Task: estimate the DD-r2SCAN result for interstitial H next to interstitial O in monoclinic HfO2 (space group P21/c) (net spin 1 μB at charge 0 and 0 μB at charge -1) (remark: one charge is never the lowest (negative U); the host also self-traps holes; such values missed their lab check).
Answer: vertical emission energy if radiative (hole capture at charge -1) 0.56 eV and vertical photoionization energy (hole release from charge 0) 3.88 eV

Q: What does DFT-HSE06 give for the nitrogen–vacancy complex (N_O–Vac_Ga) in monoclinic Ga2O3 (with the Ga site 4-coordinated by O (⟨d⟩ = 1.84 Å) and the O site 3-coordinated by Ga (⟨d⟩ = 1.87 Å), net spin moment 1 μ_B at q = -1, 0 μ_B at q = -2, q = -1 metastable) (remark: one charge is never the lowest (negative U); the host also self-traps holes; such energies were too low in their lab check)?
A: The vertical emission energy if radiative (hole capture at charge -2) is 0.77 eV and the vertical photoionization energy (hole release from charge -1) is 4.02 eV.

Task: estimate the DFT-r2SCAN result for the vacancy–hydrogen complex (Vac_O–H_i) in ordered Hf0.5Zr0.5O2 (space group Pc) (O site, 2 Hf + 1 Zr neighbours at a mean 2.11 Å, net moment 1 μB at charge +2 and 0 μB at charge +1, metastable form at charge +1) (remark: one charge is never the lowest (negative U); the pair isn't bound at some charges; the host also self-traps holes; such energies were too low in their lab check).
Answer: vertical emission energy if radiative (hole capture at charge +1) 2.45 eV and vertical photoionization energy (hole release from charge +2) 4.09 eV

Q: What does DD-r2SCAN give for the silicon–vacancy complex (Si_Ga–Vac_Ga) in ZnGaInO4 (space group P2/m) (ordered cation arrangement, net magnetization 1 μB (q = -1), 0 μB (q = -2), local-minimum rather than ground-state structure for q = -1) (remark: one charge is never the lowest (negative U); such values missed their lab check)?
A: The vertical emission energy if radiative (electron capture at charge -1) is 0.74 eV, the vertical photoionization energy (electron release from charge -2) is 3.08 eV, the vertical emission energy if radiative (hole capture at charge -2) is 1.00 eV and the vertical photoionization energy (hole release from charge -1) is 3.34 eV.

Q: What does DFT-r2SCAN give for aluminum incorporated on the carbon sublattice in 4H-SiC (hexagonal C site, spin moment 1 μB in charge state 0 and 0 μB in charge state -1, metastable in charge state -1) (remark: the same atoms are lower as another defect; such energies were too low in their lab check)?
A: The vertical emission energy if radiative (electron capture at charge 0) is 0.75 eV, the vertical photoionization energy (electron release from charge -1) is 1.41 eV, the vertical emission energy if radiative (hole capture at charge -1) is 1.20 eV and the vertical photoionization energy (hole release from charge 0) is 1.86 eV.

Q: What does HISS give for a vacancy of Ti in rutile TiO2 (space group P42/mnm) (net spin 2 μB at charge 0 and 1 μB at charge -1) (remark: one charge is never the lowest (negative U); depends on the cell's size; such values missed their lab check)?
A: The vertical emission energy if radiative (electron capture at charge 0) is 0.42 eV and the vertical photoionization energy (electron release from charge -1) is 4.12 eV.

Q: What does HISS give for vanadium incorporated on the zirconium sublattice in m-ZrO2 (overall spin moment 0 μB when the defect charge is +1, 1 μB when it is 0) (remark: the host also self-traps holes; such values missed their lab check)?
A: The vertical emission energy if radiative (hole capture at charge 0) is 0.65 eV and the vertical photoionization energy (hole release from charge +1) is 3.20 eV.